Within r²SCAN+rVV10, Rb3TlCl4 [R-3m] is found to have a calculated band-gap energy of 4.98 eV.